* NH3* → NH2* + H* on Mo(110) precovered with 4.5 N(CH3)2/nm², 1.12 nm² of surface per periodic cell: RPBE//rev-vdW-DF2 (remark: the layer rearranges into a higher form than its reference, and a lower one may exist; the barrier may be too high, as the path starts above the reactants' lowest state) reverse reaction barrier with respect to separately adsorbed products 1.69 eV